Calculated properties

Ag$_2$NaLiI$_4$ [I$\bar{4}$2m] by DFT (PBEsol) → one-third of the trace of the high-frequency dielectric tensor 4.013, n$_∞$ (orientational average) 2.003, optical anisotropy Δn (n$_e$ − n$_o$) -0.081
Bi4O7 [P-1], -1.5% biaxial strain in the (100) plane by r²SCAN+D4 → one-third of the trace of the high-frequency dielectric tensor 6.177, n$_∞$ (orientational average) 2.485